Calculated properties

Task: estimate the r2SCAN meta-GGA result for a Ga atom (neighbours O at 1.84, 1.84 and 1.87 Å; H at 1.62 Å; nearest metal Ga at 3.01 Å; 1.62 Å from the defect) at an O vacancy holding one H (charge 0; as H on metal; the missing O was bonded to 1 In, 1 Ga and 2 Zn; nearest metals Ga at 2.0 Å, In at 2.1 Å, Zn at 2.1 Å, Ga at 2.9 Å and Zn at 3.3 Å) in amorphous InGaZnO4 (cooled at 3 K/ps) (remark: not checked against measurements; a learned potential made the glass; this method's Ga and In couplings were 30 to 70% too small in two measured radicals; the isotropic part lacks core polarization; this form is never the stable one in HSE06).
Answer: a_iso for ⁶⁹Ga 142 MHz, ⁶⁹Ga principal hyperfine coupling (smallest in magnitude) 135 MHz, intermediate-magnitude ⁶⁹Ga A-tensor principal component 136 MHz and largest-magnitude principal value of the ⁶⁹Ga hyperfine tensor 155 MHz

Task: estimate the GGA-PBEsol result for Be in an interstitial position (Be_i) in cubic CaF2 (Fm-3m) (at the lowest point of the migration energy curve) (remark: a rival form or path lies close; not checked against measurements).
Answer: relaxation volume in charge state +2 with the Fermi level at the valence band maximum 22.9 Å^3 and relaxation volume for q = +2, EF at the CBM 44.6 Å^3